Fe₇Si (space group Pm3̄), (201) slab by r2SCAN => electron work function 4.15 eV
FeCsO₂ (space group Cmce) by r2SCAN+U => net moment per magnetic atom from an unconstrained noncollinear calculation 0.00 μ_B
Mn₂KAsTe (space group I4mm) by r2SCAN+rVV10 => formation energy from the elements -0.75 eV per atom
Ru₂CoS₆ (space group Pbca) by r2SCAN+rVV10 => calculated density 5.75 g cm⁻³, energy relative to competing phases 13 meV atom⁻¹, E_coh 4.74 eV per atom, DOS at E_F 0.12 per eV per atom
Au₄SrS₃ (space group Ibam) by r2SCAN => volume per atom 23.5 Å³/atom
Pd₄Fe₁₂N₃ (space group Im3̄m) by r2SCAN => net magnetic moment μ 1.85 μB per atom
SnIn₂CdSb₄ (space group I4̄2m) by r2SCAN+rVV10 => calculated density 5.70 g cm⁻³, energy relative to competing phases 0 meV atom⁻¹, E_coh 2.79 eV per atom, DOS at E_F 0.00 per eV per atom
CrMnSr₂AsO₃ (space group P4/nmm) by r2SCAN => calculated density 5.36 g cm⁻³, energy relative to competing phases -29 meV atom⁻¹, E_coh 4.95 eV per atom
Ni₃Hf (space group P6₃/mmc) by r2SCAN => modulus of rigidity 86 GPa, elastic modulus 226 GPa
InMg₂C (space group P2₁/m) by r2SCAN => calculated band-gap energy 0.00 eV
InTiWN2 (space group Amm2) by r2SCAN => volume per atom 13.8 Å³/atom
VRuYO₆ (space group P1̄) by r2SCAN => volume per atom 12.6 Å³/atom